[r2SCAN+rVV10] Ca7PbSe6S2 (P4/mmm): net magnetization = 0.00 μ_B/atom
[r2SCAN+rVV10] Na4(BH4)3Br (I-42m): net magnetization = 0.00 μ_B/atom
[r2SCAN+rVV10] Rb2CuVTe2Se2 (Fdd2): net magnetization = 0.00 μ_B/atom
[HSE06+D3] CuHg2AlSe4 (I-4): net magnetization = 0.00 μ_B/atom
[DFT (r2SCAN)] Cd₂S₄Si (Pnma): net magnetization = 0.00 μ_B/atom
[r2SCAN+rVV10] AgS₂ScSe₂Sn (Imma): net magnetization = 0.00 μ_B/atom
[r2SCAN+rVV10] CrGa₂S₄ (C2/m) (remark: the magnetic order is undecided): net magnetization = 0.00 μ_B/atom
[DFT (r2SCAN)] CoNiB2 (P21/m): net magnetization = 0.00 μ_B/atom
[DFT (r2SCAN)] RhTaO4 (P-421m): net magnetization = 0.00 μ_B/atom
[r2SCAN+U] La2CoFeO6 (R-3): net magnetization = 0.50 μ_B/atom
[DFT (r2SCAN)] Ni2Cu7Be8Pb (P4/nmm) (remark: the magnetic order is undecided): net magnetization = 0.02 μ_B/atom
[r2SCAN+rVV10] CsI₆RbSn₂ (P2₁/m): net magnetization = 0.00 μ_B/atom
[r2SCAN+rVV10] CsLi₆NaO₂₀Si₈ (P1̄): net magnetization = 0.00 μ_B/atom
[r2SCAN+rVV10] NbTeSeI2 (P-1): net magnetization = 0.00 μ_B/atom
[HSEsol] CdH₄K₂ (Pnma): net magnetization = 0.00 μ_B/atom
[DFT (r2SCAN)] O₃PtSr (R3̄): net magnetization = 0.00 μ_B/atom
[DFT (r2SCAN)] Ga₂S₅Zn₂ (P2₁): net magnetization = 0.00 μ_B/atom
[r2SCAN+rVV10] AlLi₃S₄V (P2₁/m): net magnetization = 0.00 μ_B/atom
[DFT (r2SCAN)] Ag₂As₃CaGeSi₆Y₇ (Cm): net magnetization = 0.00 μ_B/atom
[r2SCAN+rVV10] Br₆NaRb₂Ru (C2/m) (remark: the magnetic order is undecided): net magnetization = 0.00 μ_B/atom
[DFT (r2SCAN)] AlAuSi (F4̄3m): net magnetization = 0.00 μ_B/atom
[r2SCANh] SrAgAs (P63/mmc): net magnetization = 0.00 μ_B/atom
[DFT (r2SCAN)] Ge₃KPd₅ (Cmcm): net magnetization = 0.00 μ_B/atom
[r2SCAN+rVV10] Be₃MgTe₄ (Pmc2₁): net magnetization = 0.00 μ_B/atom